DFT results

1. Pb2GeSn [P3m1]: DFT (PBEsol) incompressibility 38 GPa
2. Al2 C1 S1 [I-42d, no. 122]: DFT (PBEsol) volume per atom 15.2 Å^3/atom
3. Lu2YAlO6 [R-3]: PET-OMAD-S (machine-learned potential) G_Hill 66.86 GPa, VRH Young's modulus 172.0 GPa, stiffness matrix element C11 279.6 GPa, stiffness matrix element C12 127.4 GPa, stiffness matrix element C13 64.80 GPa, stiffness matrix element C33 181.9 GPa
4. LaHAt2 [P63/mmc]: DSH theoretical Eg^dir 4.255 eV
5. Pt2Fe5Pd [I4/mmm]: r2SCAN meta-GGA formation energy per atom -0.18 eV/atom
6. Fe1 Rb1 S2 [C2/c, no. 15]: PBEsol+SOC magnetic moment 0.00 Bohr magnetons per atom
7. Be1 Cd1 H1 P1 [P3m1, no. 156]: HSE06 hybrid DFT theoretical band gap 0.00 eV
8. tin monosulfide [Cmc2_1, no. 36], -4.5% equibiaxial strain in (001): HSE06 hybrid DFT theoretical Eg^dir 1.742 eV [expt.: unstrained SnS (orthorhombic, Pnma): smallest direct gap = 1.3 eV]
9. Co1 Hf1 In1 Ni1 [I-4m2, no. 119]: DFT (PBEsol) volume per atom 14.7 Å^3/atom
10. CaMg2H6 [P4/mmm], +2.4% biaxial strain in the (110) plane, other dimensions held: DFT-LDA lowest optical phonon frequency at Γ (imaginary shown as negative) 129.9 cm^-1, average ε∞ 4.137, mean long-wavelength refractive index 2.034
11. ordered PtSe1.5Te0.5 [P3m1, no. 156], uniaxial [1-100] strain of +2%, laterally clamped: HISS theoretical band gap 0.00 eV
12. YAlN2 [P3m1], +3% uniaxial strain along [1-100], other dimensions held: DFT (PBEsol) strain energy per atom 7.537 meV per atom, tension-positive uniaxial stress 5.639 GPa
13. Ga5Si [P-62m]: rev-vdW-DF2 volume per atom 18.7 Å^3/atom
14. ordered In0.2Ga0.8P0.4As0.6 [R3m, no. 160], -2.4% equibiaxial strain in (0001): HSE06 hybrid DFT theoretical Eg^dir 1.536 eV, strain energy per atom 14.64 meV per atom, average of the two in-plane principal stresses (tension taken as positive) -4.418 GPa
15. Rh1 V8 [I4/mmm, no. 139], uniaxial [001] strain of +2.4%, laterally clamped: DFT (PBEsol) lowest optical phonon frequency at Γ (imaginary shown as negative) 141.4 cm^-1
16. hafnium oxide [P4_2/nmc, no. 137]: r2SCAN meta-GGA unit-cell parameter a 3.577 Å, lattice parameter c 5.202 Å, ρ 10.50 g/cm3, mean nearest-neighbour (NN) spacing 2.059 Å, shortest bond length from O to its first coordination sphere 2.059 Å, longest center-to-vertex distance in the O coordination polyhedron 2.059 Å [expt.: HfO2 (phase not stated): density = 10.108 g/cm³ (X-ray diffraction)]